Simulation summary

Calculations on MoAl4 [I4/m] with DFT (LDA) (remark: doubtful: it includes the strain energy of another functional's geometry) yield a formation energy per atom of -0.2 eV/atom.
Calculations on the (110) facet of FeNiCu$_2$ [No. 99] (7.1 Å film) with DFT (r2SCAN) yield a mean nearest-neighbour (NN) spacing of 2.446 Å, a geometric slab thickness excluding atomic radii of 5.341 Å and a shortest interatomic distance of 2.398 Å.